First-principles data

Compound  Space group  Theory  Result
AlCsS$_2$  No. 15  r²SCAN  mass density 3.28 g/cm3; energy relative to competing phases 15 meV/atom; cohesive energy E$_c$ 4.09 eV per atom
Cu2ZrGa  Fm-3m  r²SCAN  mass density 8.10 g/cm3; energy relative to competing phases 61 meV/atom; cohesive energy E$_c$ 4.41 eV per atom; N(E$_F$) 0.28 per eV per atom
Pd$_5$Mn$_3$  No. 123  r²SCAN  mass density 9.77 g/cm3; energy relative to competing phases 24 meV/atom; cohesive energy E$_c$ 4.23 eV per atom; N(E$_F$) 0.47 per eV per atom
Li3OCl  Pm-3m  r²SCAN  mass density 2.10 g/cm3; energy relative to competing phases 25 meV/atom; cohesive energy E$_c$ 3.77 eV per atom
Sn$_7$Fe$_3$  No. 229  r²SCAN  mass density 7.90 g/cm3; energy relative to competing phases 228 meV/atom; cohesive energy E$_c$ 3.45 eV per atom; N(E$_F$) 0.62 per eV per atom
Mg$_3$SeS$_2$  No. 9  r2SCAN+rVV10  mass density 2.53 g/cm3; energy relative to competing phases 50 meV/atom; cohesive energy E$_c$ 3.96 eV per atom
Tl$_2$Se$_3$  No. 15  optB86b-vdW  mass density 7.78 g/cm3; energy relative to competing phases 0 meV/atom
ScCe$_6$O$_{12}$  No. 148  r²SCAN  mass density 6.35 g/cm3; energy relative to competing phases 10 meV/atom; cohesive energy E$_c$ 7.01 eV per atom
GaHg$_2$CuS$_4$  No. 121  r2SCAN+rVV10  mass density 6.33 g/cm3; cohesive energy E$_c$ 3.06 eV per atom
laitakarite (Bi4Se3)  R-3m  r2SCAN+rVV10  mass density 8.30 g/cm3; energy relative to competing phases 5 meV/atom; cohesive energy E$_c$ 2.92 eV per atom; N(E$_F$) 0.04 per eV per atom
Dy6FeTe2  P-62m  r2SCAN+rVV10  mass density 9.06 g/cm3; energy relative to competing phases 2 meV/atom; N(E$_F$) 0.72 per eV per atom
RhEu$_2$H$_6$  No. 225  r²SCAN  mass density 6.57 g/cm3; energy relative to competing phases 25 meV/atom; cohesive energy E$_c$ 3.29 eV per atom; N(E$_F$) 0.19 per eV per atom